Computed values

| formula | symmetry | method | result |
|---|---|---|---|
| RbLiTcBr6 | P-31c | r2SCAN+rVV10 | mean atoms-in-molecules (AIM) charge on Rb 0.87 e; mean atoms-in-molecules (AIM) charge on Li 0.91 e; mean atoms-in-molecules (AIM) charge on Tc 1.45 e; mean atoms-in-molecules (AIM) charge on Br -0.54 e |
| alpha-potassium nitrate | Pnma | DFT-r2SCAN | mean atoms-in-molecules (AIM) charge on K 0.90 e; mean atoms-in-molecules (AIM) charge on N 0.87 e; mean atoms-in-molecules (AIM) charge on O -0.59 e |
| La4BiSb2P | P2/m | r2SCAN+rVV10 | mean atoms-in-molecules (AIM) charge on La 1.61 e; mean atoms-in-molecules (AIM) charge on Bi -1.51 e; mean atoms-in-molecules (AIM) charge on Sb -1.59 e; mean atoms-in-molecules (AIM) charge on P -1.77 e |
| Ca3ScPt4 | P4/mmm | DFT-r2SCAN | mean atoms-in-molecules (AIM) charge on Ca 1.36 e; mean atoms-in-molecules (AIM) charge on Sc 1.69 e; mean atoms-in-molecules (AIM) charge on Pt -1.45 e |
| Na3CeSn2Se6 | C2/m | r2SCAN+rVV10 | mean atoms-in-molecules (AIM) charge on Na 0.85 e; mean atoms-in-molecules (AIM) charge on Ce 1.83 e; mean atoms-in-molecules (AIM) charge on Sn 1.08 e; mean atoms-in-molecules (AIM) charge on Se -1.09 e |
| KHgAsO4 | I-4 | DFT-r2SCAN | mean atoms-in-molecules (AIM) charge on K 0.88 e; mean atoms-in-molecules (AIM) charge on Hg 1.12 e; mean atoms-in-molecules (AIM) charge on As 2.78 e; mean atoms-in-molecules (AIM) charge on O -1.20 e |
| Mg3Ag2Au4 | C2/c | DFT-r2SCAN | mean atoms-in-molecules (AIM) charge on Mg 1.61 e; mean atoms-in-molecules (AIM) charge on Ag -0.43 e; mean atoms-in-molecules (AIM) charge on Au -1.00 e |
| TbRhGe | Pnma | DFT-r2SCAN | mean atoms-in-molecules (AIM) charge on Tb 1.55 e; mean atoms-in-molecules (AIM) charge on Rh -1.03 e; mean atoms-in-molecules (AIM) charge on Ge -0.53 e |